orthorhombic WMoSSe3 [#26]; DFT (r2SCAN); hole mass (harmonic mean over directions): 0.893 m_e
CsRb3Pb4Br12 [Im-3m]; DFT (PBEsol); hole mass (harmonic mean over directions): 0.133 m_e
GaAlS2Se [Cmc21]; rev-vdW-DF2 (remark: doubtful); hole mass (harmonic mean over directions): 0.784 m_e
triclinic BaAsP2 [#2]; mBEEF; hole mass (harmonic mean over directions): 0.886 m_e; energy of mixing from BaP3 and BaAs3 in the C2/m structure: 15.72 meV/atom
tetragonal MgTl2SiSe4 [#121]; DFT (LDA) (remark: doubtful: the gap is so narrow that the bands may be inverted); hole mass (harmonic mean over directions): 0.460 m_e
monoclinic MgPbBr4 [#10]; r2SCAN+rVV10; hole mass (harmonic mean over directions): 0.848 m_e
rhombohedral Pb3SnO6 [#148]; DFT (PBEsol); hole mass (harmonic mean over directions): 1.517 m_e; shear modulus (Hill average): 50.26 GPa; Young's modulus (Hill average): 130.0 GPa; elastic constant C11: 190.4 GPa; elastic constant C12: 97.70 GPa
monoclinic BaSbO3 [#12]; DFT (PBEsol) (remark: doubtful); hole mass (harmonic mean over directions): 0.621 m_e
hexagonal NaGeP [#186]; r2SCAN-L; hole mass (harmonic mean over directions): 0.476 m_e
W2S2TeSe [Imm2]; rev-vdW-DF2 (remark: doubtful: the gap is so narrow that the bands may be inverted); hole mass (harmonic mean over directions): 1.140 m_e
tetragonal CsRbK2Na4Se4 [#107]; hybrid DFT (HSE06); hole mass (harmonic mean over directions): 1.226 m_e; energy of mixing from RbKNa2Se2 and CsKNa2Se2 in the P4mm structure: 1.026 meV/atom
orthorhombic Ba4HfZrO8 [#65]; DFT (r2SCAN); hole mass (harmonic mean over directions): 1.540 m_e; energy of mixing from Ba2ZrO4 and Ba2HfO4 in the I4/mmm structure: -0.113 meV/atom